First-principles data

ordered Mg<sub>0.5</sub>Zn<sub>0.5</sub>Se [P-4m2, tetragonal] (under biaxial strain of +1.5% in the (001) plane) was studied in DFT-r2SCAN, where its lattice parameter along the a axis equals 4.156 Å, its unit cell dimension c equals 5.720 Å, its crystal density equals 4.162 g cm⁻³, its mean nearest-neighbour distance equals 2.504 Å, its minimum first-shell coordination distance d<sub>min</sub> of Mg equals 2.562 Å and its largest Mg–ligand distance in the first coordination shell equals 2.562 Å.

ScRh2Pt [P4/mmm] was studied in DFT-r2SCAN, where its lattice parameter along the a axis equals 3.943 Å, its unit cell dimension c equals 3.880 Å, its crystal density equals 12.27 g cm⁻³ and its mean nearest-neighbour distance equals 2.766 Å.

InAl2P2As [I-4m2] (-3% biaxial strain in the (110) plane) was studied in DFT-r2SCAN, where its lattice parameter along the a axis equals 4.013 Å, its unit cell dimension c equals 16.55 Å, its crystal density equals 3.815 g cm⁻³, its mean nearest-neighbour distance equals 2.401 Å, its minimum first-shell coordination distance d<sub>min</sub> of As equals 2.431 Å and its largest As–ligand distance in the first coordination shell equals 2.431 Å.

Ca<sub>2</sub>Co<sub>2</sub>BSi [C2/m, monoclinic] was studied in DFT-r2SCAN, where its lattice parameter along the a axis equals 7.162 Å, its b equals 9.054 Å, its unit cell dimension c equals 3.908 Å, its crystal density equals 3.706 g cm⁻³, its mean nearest-neighbour distance equals 2.166 Å and its mean bond length at the B site for 2-fold coordination equals 1.811 Å.